Task: estimate the rev-vdW-DF2 result for the reaction SiH2Cl2* → SiH2Cl* + Cl* on Mo(110) (remark: it probably has a faster way to split).
Answer: dTS(Si-Cl), breaking bond 2.49 Å, ν_imag of the transition state (magnitude, slab frozen) 100 cm⁻¹, net charge on the adsorbate at the saddle point (Bader partitioning) -0.91 e and ZPE(TS) − ZPE(reactant state) -0.02 eV

Q: What does rev-vdW-DF2 give for *SiCl2I → *SiClI + *Cl on NbSi2(10-12) (Si-terminated)?
A: The dTS(Si-Cl), breaking bond is 2.78 Å, the ν_imag of the transition state (magnitude, slab frozen) is 97 cm⁻¹, the net charge on the adsorbate at the saddle point (Bader partitioning) is -0.77 e and the ZPE(TS) − ZPE(reactant state) is -0.02 eV.

Task: estimate the rev-vdW-DF2 result for the reaction SiClF2* → SiF2* + Cl* on Si-terminated CoSi2(111).
Answer: dTS(Si-Cl), breaking bond 3.02 Å, ν_imag of the transition state (magnitude, slab frozen) 27 cm⁻¹, net charge on the adsorbate at the saddle point (Bader partitioning) -0.53 e and ZPE(TS) − ZPE(reactant state) -0.02 eV

Task: estimate the rev-vdW-DF2 result for the transfer of one chlorine atom from SiHCl3* to the surface, leaving SiHCl2*, on Ni/Si-terminated NiSi(111) with Si preadsorbed at an areal density of 2.6 nm⁻² (1.16 nm² cell).
Answer: dTS(Si-Cl), breaking bond 2.27 Å, ν_imag of the transition state (magnitude, slab frozen) 165 cm⁻¹, net charge on the adsorbate at the saddle point (Bader partitioning) -0.33 e and ZPE(TS) − ZPE(reactant state) -0.05 eV